Calculated properties

Calculations on a 2D slab of MoSSe with DFT (PBE) yield a lattice constant a of 3.249 angstrom, a nearest-neighbor distance averaged over all atoms of 2.458 angstrom, a distance between the outermost atomic planes of 3.232 angstrom, a shortest S nearest-neighbour distance of 2.419 angstrom and a longest center-to-vertex distance in the S coordination polyhedron of 2.419 angstrom.